Computed values

V2Pt2S3Se5 (Cm), Te substituting for S (site 2 of 3), 1 in 6 | r2SCAN+D3(BJ) | substitution energy 0.8 eV
NbYSi (P4/nmm), Sc on the Nb site, site fraction 1/8 | DFT-HSE06 | substitution energy 0.1 eV
ZnAu2PtSc4 (R-3m), Ga on the Pt site, site fraction 1/4 | DFT-HSE06 (remark: doubtful: it includes the strain energy of another functional's geometry) | substitution energy 1.6 eV
VWS2Te2 (P-6m2), Sb on the vanadium site, site fraction 1/4 | rev-vdW-DF2 | substitution energy 3.0 eV
V2Ir9Zn (P4/mmm), Ti substituting for V, 1 in 8 | PET-OMat-S (machine-learned potential) | substitution energy -0.8 eV
CaF2-type NiSi2, Ta on the Ni site, site fraction 1/8 | PET-OMat-S (machine-learned potential) | substitution energy 2.5 eV
Ga2Ru2Sc (P4/mbm), Ge on the Ga site, site fraction 1/12 | DFT-r2SCAN | substitution energy 0.2 eV
VTi3C3N (R3m), O substituting for N, 1 in 4 | DFT-HSE06 | substitution energy -1.6 eV
Cu3SrO4 (Pm-3n), Ga on the Cu site, site fraction 1/12 | BEEF-vdW | substitution energy -1.7 eV
AlNiHf (P-62m), Au on the Ni site (6-fold site), site fraction 1/9 | LAK (remark: doubtful: it includes the strain energy of another functional's geometry) | substitution energy 0.8 eV
Zn2Cd2S3Te (R3m), I on the Te site, site fraction 1/4 | DFT-HSE06 (remark: doubtful: it includes the strain energy of another functional's geometry) | substitution energy 0.9 eV
Co3Ru3MoW (P-6m2), Fe on the Ru site, site fraction 1/9 | DFT-PBEsol | substitution energy 0.0 eV